First-principles data

* O at the Σ3 (112)[1-10] symmetric tilt grain boundary in bcc W, one solute atom per 0.74 nm²: DFT-r2SCAN (remark: not checked against measurements) free-surface segregation energy from an interstitial site in bulk W (negative if bound) (solute at its most stable site on either fracture surface) -5.46 eV